## Mn2MoO6 (space group No. 2)
HSE06 hybrid DFT results
ΔE_f: -1.89 eV/atom

## YPtGe (space group No. 44)
r2SCAN meta-GGA results
net magnetic moment μ: 0.00 Bohr magnetons per atom

## ZrMoO4 (space group No. 14)
r2SCAN meta-GGA results
density: 5.82 g/cc
cohesive energy E_c: 6.58 eV/atom

## Hf3O4H4 (space group No. 13)
HSE06 hybrid DFT results
computed band gap: 0.00 eV

## Sc2VTe5 (space group No. 12)
r2SCAN+rVV10 results
remark: the magnetic order is undecided
highest magnetic moment on any atom: 2.02 μ_B
magnetic polarization J: 0.08 T
unsigned degree of spin polarisation at E_F: 28 %
E(lowest non-FM order) − E(FM): 1 meV per magnetic atom

## MoMn2B4 (space group No. 71), (121) face
r2SCAN meta-GGA results
E_surf: 1.98 J/m²

## NaTaWN4 (space group No. 31)
r2SCAN+rVV10 results
ΔE_f: -0.81 eV/atom

## Ti6GaAl (space group Fm-3m)
r2SCAN meta-GGA results
ΔE_f: -0.30 eV/atom